DFT results

| Crystal | Symmetry | System | Theory | Remark | Heat of formation [eV/atom] |
|---|---|---|---|---|---|
| Ag4CoCuSn2 | Pm | 2/2 SL | PET-OMat-S (machine-learned potential) | - | 0.11 |
| SnSSe | I212121 | - | LDA | doubtful: it includes the strain energy of another functional's geometry | -0.28 |
| ordered Mo0.5W0.5N | P3m1 | 4/4 SL | PET-OMat-S (machine-learned potential) | - | -0.39 |
| BAlAs2 | P3m1 | - | PET-OMat-S (machine-learned potential) | - | 0.00 |
| NbSSe | - | isolated sheet | rSCAN | doubtful: it includes the strain energy of another functional's geometry | -1.10 |
| Pt2Pd3 | Immm | - | PBEsol | doubtful: it includes the strain energy of another functional's geometry | 0.00 |
| CsAuO | Cmcm | - | r²SCAN+D3(BJ) | - | -0.91 |
| HfVCN | P4/mmm | - | PBE | doubtful: it includes the strain energy of another functional's geometry | -0.85 |
| Mg3Zn3SSe5 | Cm | 1/1 SL | PBE | - | -0.97 |
| SrLaPd4Ge4 | Pmmn | 2 + 2 superlattice | PET-OMat-S (machine-learned potential) | - | -0.78 |
| thiogallate-type cadmium aluminum sulfide | - | - | PBE | - | -0.97 |
| MnFeCo2Ni2 | P4mm | 1/1 SL | PET-OMat-S (machine-learned potential) | - | 0.02 |
| AgAuYTlO4 | P3m1 | 1 + 1 superlattice | BLYP | doubtful: it includes the strain energy of another functional's geometry | -1.41 |
| RuPtNi2Si4 | Pm | 2/2 SL | PBE | - | -0.57 |
| ordered W0.5Mo0.5PSb0.5As0.5 | Cm | 1/1 SL | MACE-MPA-0 (machine-learned potential) | - | -0.13 |
| TaVNb2N4 | Pmm2 | 2/2 SL | SCAN | doubtful: it includes the strain energy of another functional's geometry | -1.22 |